Simulation summary

Q: What does TASK give for the hydrogen-decorated oxygen vacancy close to the a-Al₂O₃/bixbyite-In₂O₃(001) interface (in the amorphous Al₂O₃, 0.1 Å away from interface 1) (remark: one site in one model; the passivant doesn't stay bonded at the defect; the same calculation in HSE06 missed its lab check)?
A: The transition level above valence band of bixbyite In2O3 (+3/+1) is 1.97 eV.

Task: estimate the scalar-relativistic r2SCAN result for an isolated system of one neutral carbon atom and one neutral tantalum atom (lowest electronic state located, positive if the negative end points away from Ta).
Answer: dipole moment (0.2 Å apart) 0.47 D, dipole moment (0.25 Å apart) 1.14 D, dipole moment (0.3 Å apart) 1.25 D, dipole moment (0.35 Å apart) 1.09 D, dipole moment (0.4 Å apart) 0.75 D and dipole moment (0.45 Å apart) 0.58 D

Q: What does HSE06 on r2SCAN geometries give for a Ga atom (bonded to 5 O; 3.75 Å from the defect) at interstitial H (charge +1; as a hydroxyl; nearest metals Ga at 2.4 Å, Ga at 2.5 Å, Ga at 2.7 Å, Ga at 3.1 Å and Ga at 3.3 Å) in amorphous Ga2O3 (remark: such values missed their lab check; a learned potential made the glass; includes a lasting rearrangement of the glass; the sign means little, as η is near 1)?
A: The quadrupole coupling C_Q of ⁷¹Ga is -17.8 MHz.

Task: estimate the scalar-relativistic r2SCAN result for an isolated system of one neutral sodium atom and one neutral argon atom (lowest state identified, atoms colliding head-on, vs. initial relative kinetic energy) (remark: not checked against measurements).
Answer: distance of closest approach (at 1000 eV) 0.3934 Å and distance of closest approach (at 3000 eV) 0.2385 Å

Task: estimate the r2SCAN molecular dynamics result for the recoil ejection of SiF from the surface of (100) face of silicon, 2×1 reconstructed and covered with one chlorine per dimer atom, after 6.8 chlorine atoms per square nanometer are swapped for fluorine (single 8.553 eV recoil event, entire SiF fragment knocked perpendicularly away from the surface, initially held by 3 Si–Si bonds with its Si atom 1.51 Å lower than the highest atom, lateral cell area 1.18 nm², 0 K).
Answer: rise of the SiF (at 8.97 fs) 0.52 Å, rise of the SiF (at 18.76 fs) 1.03 Å, rise of the SiF (at 30.52 fs) 1.52 Å, rise of the SiF (at 45.05 fs) 2.03 Å, rise of the SiF (at 60.56 fs) 2.51 Å and rise of the SiF (at 79.95 fs) 3.05 Å

Q: What does LDA give for wurtzite-structure AlN containing 8.33 at.% zinc and 8.33 at.% silicon relative to total cations ((0001)-oriented film at 0% biaxial strain, single Al₄₀Zn₄Si₄N₄₈ special quasirandom structure, monodomain) (remark: the same calculation in r2SCAN+rVV10 missed its lab check)?
A: The piezoelectric constant d33,f of a clamped film (along its normal) is 4.18 pm/V.

Q: What does HSE06 on r2SCAN geometries give for an O atom (bonded to 2 In and 2 Ga; to 1 In and 2 Ga without the defect; 2.85 Å from the defect) at an O vacancy holding one H (charge -1; as H on metal; the missing O was bonded to 2 In and 1 Ga; nearest metals In at 1.4 Å, In at 1.9 Å, Ga at 2.2 Å, In at 3.4 Å and In at 3.4 Å) in amorphous In-Ga oxide (In:Ga = 2:1) (remark: such values missed their lab check; a learned potential made the glass; metals trap two of the electrons, and in HSE06 such forms are almost never as stable as charge +1)?
A: The quadrupole coupling C_Q of ¹⁷O is 2.52 MHz.

Q: What does CCSD(T)//ωB97X-D3(BJ) give for the electron-induced heterolytic cleavage GeF₃Br → GeF₂Br⁺ + F⁻ in the gas phase (remark: not checked against measurements)?
A: The thermochemical threshold energy at 0 K is 11.08 eV.